## H-transfer step from adsorbed BHOH to the Ru(0001) surface, BHOH* → BOH* + H*
RPBE//rev-vdW-DF2 results
remark: not checked against measurements; a bond is so stretched that an adsorbate may be little more than its pieces
ΔE_rxn (species adsorbed separately): -0.16 eV

## hydroxylated α-cristobalite SiO2(101) (single silanols, 4.9 OH/nm²), band of the bend of OH bonded to Si (mixed with the motion of the slab's own bonds; Si-O stretch of OH bonded to Si; 2 modes per cell) at the reacting site before the step O-H* + Ru(EtCp)(dmpd) → O-Ru(EtCp)* + Hdmpd (dmpd = 2,4-dimethylpentadienyl), 1.6 nm² cell
PBEsol results
remark: such values missed their lab check in r2SCAN+rVV10
intensity-weighted harmonic frequency ΣI_iω_i/ΣI_i: 991 cm^-1